First-principles data

Within DFT-HSE06, neutral Ni_Ti in Ti2MoNi9 (P4/mmm, no. 123) (48-site supercell, all Δμ = 0 relative to the elemental phases) (remark: doubtful: it includes the strain energy of another functional's geometry) is found to have a defect formation energy of 0.69 eV.

Within DFT-PBEsol, a neutral P vacancy (site 3 of 6) in Nb4AsP3 (Pm) (32-atom cell, from the pure elements) is found to have a defect formation energy of 4.44 eV.